Computed values

We ran PET-OMat-S (machine-learned potential) on Al2AsBi (R3m) and found that its ΔEf is -0.12 eV/atom.
We ran MACE-MPA-0 (machine-learned potential) on trigonal HfTaGaC (P-3m1, No. 164) and found that its ΔEf is -0.65 eV/atom.
We ran DFT (PBEsol) on HfZrTi2P2 (I4mm) and found that its ΔEf is -1.25 eV/atom.
We ran hybrid DFT (HSE06) on ScZrRuIr (F-43m) (remark: doubtful: it includes the strain energy of another functional's geometry) and found that its ΔEf is -1.07 eV/atom.
We ran DFT (PBEsol) on trigonal Sn3Ge2Si (P3m1, No. 156) and found that its ΔEf is 0.07 eV/atom.
We ran DFT (r2SCAN) on monoclinic Sc4Pd3PtZn2 (Cm, No. 8) and found that its ΔEf is -0.86 eV/atom.
We ran DFT (PBEsol) on tetragonal CsAuC2 (P4/mmm, No. 123) and found that its ΔEf is 0.27 eV/atom.
When trigonal BaMgZn2Al2 (P-3m1, No. 164) is calculated with GAM, the ΔEf is 0.18 eV/atom.
When tetragonal TiTaNiAu (P4mm, No. 99) is calculated with SevenNet-l3i5 (machine-learned potential), the ΔEf is -0.32 eV/atom.
When monoclinic Cs3Bi3SeS5 (Cm, No. 8) is calculated with DFT (r2SCAN), the ΔEf is -0.91 eV/atom.
When trigonal ordered Rb0.5K2.5P (P3m1, No. 156) is calculated with DFT (PBEsol), the ΔEf is -0.22 eV/atom.
When tetragonal Cu4BP (P4/mmm, No. 123) is calculated with mBEEF, the ΔEf is 0.20 eV/atom.
When orthorhombic ZrS (Cmcm, No. 63) is calculated with DFT (r2SCAN), the ΔEf is -1.78 eV/atom.
When Ru5Al (P-62m) is calculated with PET-OMat-S (machine-learned potential), the ΔEf is -0.07 eV/atom.
We ran DFT (r2SCAN) on Au2HgSnTeSe3 (Cm) and found that its ΔEf is -0.15 eV/atom.
When Ca2AgInTe4 (I-42m) is calculated with DFT (PBEsol), the ΔEf is -0.74 eV/atom.